{"formula": "bare, unpassivated NiSi(010) (space group No. 62, Pnma setting, b shortest)", "case": "surface Ni atom (bonded to 6 Si, and to Ti of the adsorbate; 1.3 Å below the adsorbate-free surface's top heavy atom; one of 2 alike) beside reacted TiI4 (split into I2Ti (on Ni and Si), I (on Si) and I (on Ni)), areal coverage of 0.89 per square nanometer", "xc": "r2SCAN+rVV10", "remark": "the thin slab distorts; the surface is metastable, as it has a lower form; other products may be lower", "smallest bonded Ni–Si distance [Å]": 2.32, "largest bond length d(Ni–Si) [Å]": 2.49, "Ni–Ti bond length to the adsorbate [Å]": 2.98}